Q: What does transition-state theory on ωB97M-V//r²SCAN+rVV10 give for methoxo(methyl)bis(methylcyclopentadienyl)hafnium adsorbed on a full inhibitor layer of trimethoxy(propyl)silane (bound by Si(nPr)(OMe)3 + H* → SiC5H13O2* + CH4O; 2.8 per nm²) on amorphous SiO2 surface with an OH density of 4.1 nm⁻² (supercell area 1.45 nm², p_gas = 10 Pa) (remark: not checked against measurements; one patch of a glass that a learned potential made; the slab has a lower form; with estimated vibrations)?
A: The log10 θ_eq of the intact molecule at 250 °C, neglecting reactions is -7.9.

Task: estimate the transition-state theory on r²SCAN+rVV10 result for HfCl4 adsorbed on a full inhibitor layer of 2,2,6,6-tetramethyl-3,5-heptanedione (enol) (bound by Hthd → C11H19O2* + ½ H2; 1.9 per nm²) on clean ruthenium (0001) surface (supercell area 1.57 nm², p_gas = 10 Pa) (remark: not checked against measurements; with estimated vibrations).
Answer: log10 θ_eq of the intact molecule at 250 °C, neglecting reactions -8.5

Task: estimate the transition-state theory on r²SCAN+rVV10 result for tetrakis(dimethylamido)hafnium adsorbed on a full inhibitor layer of CF3COOH (bound by CF3COOH → C2OF3* + O* + ½ H2; 3.4 per nm²) on clean tungsten (110) surface (supercell area 1.48 nm², p_gas = 10 Pa) (remark: not checked against measurements; the adsorbed precursor is ionized, so this holds only at about one per cell; with estimated vibrations).
Answer: log10 θ_eq of the intact molecule at 250 °C, neglecting reactions -3.5

Q: What does transition-state theory on HSE06-D3(BJ)//r²SCAN+rVV10 give for H2 adsorbed on a full inhibitor layer of bis(dimethylamino)dimethylsilane (bound by SiMe2(NMe2)2 + H* → SiC4H12N* + C2H7N; 2.0 per nm²) on β-Si3N4(0001) with 6.0 OH and 6.0 NH per nm² (1.50 nm² cell, gas at 10 Pa) (remark: r2SCAN+rVV10 missed its lab check on layers' densities and losses; the slab has a lower form)?
A: The log10 θ_eq of the intact molecule at 250 °C, neglecting reactions is -6.1.